Calculated properties

glassy In₂O₃–SiO₂–Ga₂O₃ (50.4 mol% In₂O₃, 37.4 mol% SiO₂, 12.2 mol% Ga₂O₃) was studied in r²SCAN with HSE06's shift (remark: a learned potential made the glass), where its refractive index at 633 nm equals 1.913.
glassy C₂₉H₁₈N₁₄Si₃₉ (1.949 g/cc) was studied in r²SCAN with HSE06's shift (remark: a learned potential made the glass; this method failed a lab check: refractive index), where its refractive index at 633 nm equals 2.119.
glassy C₄₅H₂₉Si₂₆ (1.862 g/cc) was studied in r²SCAN with HSE06's shift (remark: a learned potential made the glass; this method failed a lab check: refractive index), where its refractive index at 633 nm equals 2.212.
Within r²SCAN with HSE06's shift, glassy Si₆₀C₂₂N₁₈ (2.381 g/cc) (remark: a learned potential made the glass; this method failed a lab check: refractive index) is found to have a refractive index at 633 nm of 3.178.